With MACE-MPA-0 (machine-learned potential), we obtain for KLaSSe [R3m] a bulk modulus K of 32 GPa.
With MACE-MPA-0 (machine-learned potential), we obtain for BaGe3O4 [P-62c] (keeping the BaSn3O4 lattice) a bulk modulus K of 20 GPa.
Calculations on CdCu7S5Se3 [P3m1] with SevenNet-0 (machine-learned potential) yield a bulk modulus K of 72 GPa.
Calculations on Ti2V2Si4As3P [I4mm] with PET-OMat-S (machine-learned potential) yield a bulk modulus K of 140 GPa.
With MACE-MPA-0 (machine-learned potential), we obtain for ZrNb2CrC4 [R3m] a bulk modulus K of 283 GPa.
Calculations on Cu2HgIn2S5 [Cm] with MACE-MPA-0 (machine-learned potential) yield a bulk modulus K of 58 GPa.
With PBEsol, we obtain for Sr4Al5Sn [Amm2] (keeping the Sr4Al5Ga lattice) a bulk modulus K of 42 GPa.
With PBEsol, we obtain for SrPbTeO6 [P312] (on the lattice of SrSnTeO6) a bulk modulus K of 108 GPa.
With MACE-MPA-0 (machine-learned potential), we obtain for Cu2ZnGaTe4 [Ama2] a bulk modulus K of 45 GPa.
Calculations on P2Te3 [C2/m] with rev-vdW-DF2 (remark: doubtful: it relaxed to a cell whose proportions differ from the given one's by over 8%) yield a bulk modulus K of 36 GPa.
Calculations on Au2AlGaSSe3 [P1] with r2SCAN yield a bulk modulus K of 29 GPa.
Calculations on Rh2Ni12CuAg [Cmmm] with SevenNet-0 (machine-learned potential) yield a bulk modulus K of 198 GPa.
With r2SCAN, we obtain for Cr3IrN [Pm-3m] (remark: doubtful) a bulk modulus K of 177 GPa.
With HSE06, we obtain for ScV2B6 [P6/mmm] a bulk modulus K of 268 GPa.
With PET-MAD-S 1.6 (machine-learned potential), we obtain for Rb2Ag2SnSe4 [C222] a bulk modulus K of 17 GPa.
Calculations on C6H18B3Cl6N3Si3 [R3c] with SevenNet-0+D3(BJ) (machine-learned potential) yield a bulk modulus K of 12 GPa.
Calculations on MgYNi2 [P63/mmc] with MACE-MPA-0 (machine-learned potential) yield a bulk modulus K of 81 GPa.
Calculations on W2TiSi2C5 [P3m1] with PET-OMat-S (machine-learned potential) yield a bulk modulus K of 197 GPa.
Calculations on SrMg2Ti2O7 [P1] with rigid-ion Morse (force field) yield a bulk modulus K of 153 GPa.
Calculations on Ir8Cu [I4/mmm] with GFN1-xTB (tight binding) yield a bulk modulus K of 169 GPa.
Calculations on Ti2Ru2Co2ZnAl [P-4m2] with PBEsol yield a bulk modulus K of 212 GPa.
With PET-OMat-S (machine-learned potential), we obtain for V4Mo3Co [P4/mmm] a bulk modulus K of 209 GPa.
With r2SCAN, we obtain for Ta5V3N6 [C2/m] a bulk modulus K of 315 GPa.
Calculations on Sn3Br8 [P21/c] with r2SCAN+rVV10 yield a bulk modulus K of 18 GPa.